La6GeTe3S2 in C2/m, (010) surface, 6.4 Å film by DFT-PBEsol => near-Fermi-level density of states (DOS, window half-width ≈ 0.2 eV) 0.493 states/eV per atom
cubic Po2SO3 in Pn-3m by rSCAN (remark: doubtful: it includes the strain energy of another functional's geometry) => E_form -0.4 eV per atom